Q: What does r²SCAN+rVV10 give for a top Pb atom (originally bonded to 7 F) carrying 2 OCH3 (the surface has 2 F fewer) on β-PbF2(111) surface (in-plane supercell area: 1.35 nm2)?
A: The Bader charge of the Pb atom is 1.48 e, the total Bader charge of the ligands is -1.43 e, the outward displacement of the Pb atom is 0.17 Å, the length of the Pb atom's shortest bond to the surface is 2.24 Å and the number of the Pb atom's remaining bonds to the surface is 3.